Formula & Space group & Case & Theory & Calculated E$_{gap}$ [eV] \\
\hline
SnGeSSe & Pm & sheared by +1.5% between the [100] and [001] axes & HSE06 & 0.68 \\
SnGe$_4$SiN$_8$ & Pm & sheared by +1.8% between the [100] and [010] axes & mBJ & 3.23 \\